First-principles data

ordered Si0.5Ge0.5TeI (space group P-1, #2) | r2SCAN+rVV10 | harmonic mean of the directional hole effective masses: 0.345 m₀ | mixing enthalpy with respect to C2/m SiTeI and C2/m GeTeI: -0.295 meV per atom